Calculated properties

Q: What does r²SCAN give for an In atom (bonded to 5 O at 2.06 to 2.23 Å) in low-density amorphous structure of InGaZnO4 at 5.53 grams per cubic centimetre (defect-free, quenched sample 2) (remark: such values missed their lab check, which had only other elements; a learned potential made the glass)?
A: The ¹¹⁵In C_Q is 297 MHz and the EFG tensor asymmetry is 0.67.